First-principles data

compound, space group, case, theory, remark, formation energy ΔEf with the Fermi level at the center of the bandgap [eV]
RuAsP, "Pmn21, orthorhombic", "substitutional germanium on the phosphorus site (Ge_P), at the chemical potential limit most favorable to the defect", r2SCAN with HSE06 band edges, -, 0.69
ordered Hg0.5Zn0.5S, "Cm, monoclinic", "sulfur monovacancy (V_S), Wyckoff 2a (0.44, 0, 0.78), at the chemical potential limit that most favors the defect", r2SCAN with HSE06 band edges, -, 1.13
MgAl2O4 spinel, Fd-3m, "Mg on Al's site, in the growth that favours it most", r2SCAN with HSE06 band edges, further charges may be stable, -0.20
HgAg2GeSeS3, "Cm, monoclinic", "selenium monovacancy (V_Se), at the chemical potential limit most favorable to the defect", r2SCAN with HSE06 band edges, further charges may be stable, 1.19